Computed values

In3Ga3S3Te2Se in P31m by r²SCAN+D3(BJ) → volumetric mass density 4.963 g cm⁻³, mean nearest-neighbour (NN) spacing 2.544 Å, cell length a 6.765 Å, unit-cell parameter c 8.308 Å, mean nearest-neighbour (NN) distance of selenium for a coordination number of 3 2.590 Å, mean nearest-neighbour (NN) distance of tellurium for a coordination number of 3 2.769 Å
HfScSi in No. 46 by r2SCAN → volumetric mass density 7.257 g cm⁻³, mean nearest-neighbour (NN) spacing 2.744 Å, cell length a 5.232 Å, length of lattice vector b 6.619 Å, unit-cell parameter c 6.647 Å, average Sc-site bond length (15 nearest neighbors) 3.206 Å
1T-MoTe₂ by r²SCAN+rVV10 → volumetric mass density 7.540 g cm⁻³, mean nearest-neighbour (NN) spacing 2.733 Å, cell length a 3.521 Å, unit-cell parameter c 7.204 Å, d_min(Mo–any atom) 2.733 Å; vs experiment: MoTe2 (P63/mmc): density 7.7 g/cm³
Ca2SnF8 in C2/m by HSE06 → volumetric mass density 3.748 g cm⁻³, mean nearest-neighbour (NN) spacing 2.063 Å, cell length a 9.703 Å, length of lattice vector b 7.376 Å, unit-cell parameter c 4.572 Å, conventional-cell β 108.2 °
YAu₂Si₂ in No. 139 by r2SCAN → volumetric mass density 9.744 g cm⁻³, mean nearest-neighbour (NN) spacing 2.576 Å, cell length a 4.249 Å, unit-cell parameter c 10.17 Å, average Au-site bond length (4 nearest neighbors) 2.544 Å; vs experiment: a = 4.23, c = 10.18 Å (ThCr2Si2 type, X-ray powder diffraction)
MnZnSn2O6 in R3 by HSE06 → volumetric mass density 6.421 g cm⁻³, mean nearest-neighbour (NN) spacing 2.043 Å, cell length a 5.328 Å, unit-cell parameter c 14.32 Å, average Mn-site bond length (6 nearest neighbors) 2.223 Å
Sc₂TiSnO₇ in No. 8 by r2SCAN → volumetric mass density 4.045 g cm⁻³, mean nearest-neighbour (NN) spacing 1.908 Å, cell length a 6.464 Å, length of lattice vector b 9.008 Å, unit-cell parameter c 5.288 Å, conventional-cell β 100.8 °
half-Heusler NbFeBi in F-43m by r2SCAN → volumetric mass density 10.75 g cm⁻³, mean nearest-neighbour (NN) spacing 2.618 Å, cell length a 6.046 Å, average Bi-site bond length (4 nearest neighbors) 2.618 Å
PbLa₂SnO₆ in No. 146 by HSE06 → volumetric mass density 7.116 g cm⁻³, mean nearest-neighbour (NN) spacing 2.176 Å, cell length a 5.978 Å, unit-cell parameter c 15.83 Å, average Pb-site bond length (6 nearest neighbors) 2.599 Å
Sn₃Se₂Te₄ in No. 164 by rVV10 → volumetric mass density 6.211 g cm⁻³, mean nearest-neighbour (NN) spacing 3.027 Å, cell length a 4.323 Å, unit-cell parameter c 16.92 Å, average Sn-site bond length (6 nearest neighbors) 3.035 Å
Ru2AlGe in P4/mmm by r2SCAN → volumetric mass density 9.430 g cm⁻³, mean nearest-neighbour (NN) spacing 2.584 Å, mean nearest-neighbour (NN) distance of aluminum for a coordination number of 8 2.584 Å, mean nearest-neighbour (NN) distance of germanium for a coordination number of 8 2.584 Å
BaZnIn2Ge in Imm2 by PBEsol → volumetric mass density 6.636 g cm⁻³, mean nearest-neighbour (NN) spacing 2.895 Å, cell length a 4.701 Å, length of lattice vector b 4.793 Å, unit-cell parameter c 11.22 Å, average Zn-site bond length (4 nearest neighbors) 2.789 Å
CdHg4S5 in I-4 by r2SCAN → volumetric mass density 6.892 g cm⁻³, mean nearest-neighbour (NN) spacing 2.555 Å, cell length a 9.356 Å, unit-cell parameter c 5.918 Å, average S-site bond length (4 nearest neighbors) 2.562 Å
NaPt2S3 in R-3m by HSE06 → volumetric mass density 6.760 g cm⁻³, mean nearest-neighbour (NN) spacing 2.455 Å, cell length a 7.048 Å, unit-cell parameter c 17.45 Å, average S-site bond length (3 nearest neighbors) 2.348 Å
Ti₃Co₂Ir₃ in No. 189 by r2SCAN → volumetric mass density 12.73 g cm⁻³, mean nearest-neighbour (NN) spacing 2.507 Å, cell length a 6.590 Å, unit-cell parameter c 2.907 Å, average Ir-site bond length (12 nearest neighbors) 2.742 Å
Nb₂Pt₃ in No. 139 by PBEsol → volumetric mass density 15.77 g cm⁻³, mean nearest-neighbour (NN) spacing 2.724 Å, cell length a 3.398 Å, unit-cell parameter c 14.06 Å, average Nb-site bond length (14 nearest neighbors) 2.968 Å